When a Ga atom (bonded to 4 O; 2.81 Å from the defect) at interstitial H (charge -1; as a hydroxyl; nearest metals In at 2.5 Å, Zn at 2.6 Å, In at 2.6 Å, Ga at 2.8 Å and Zn at 2.8 Å) in amorphous InGaZnO4 (cooled at 3 K/ps) is calculated with DFT-r2SCAN (remark: not checked against measurements; a learned potential made the glass; it may ionize in a larger cell; metals trap two of the electrons, and in HSE06 such forms are almost never as stable as charge +1; without the cell's charged background, about 0.2 eV higher per unit of positive charge; with the core hole its sign may differ), the Ga 1s XPS binding energy shift (initial-state approximation) referenced to the mean of all Ga sites in the defect-free film is 0.09 eV and the initial-state Ga 1s core-level binding energy shift relative to the same atom in the defect-free structure is -0.08 eV.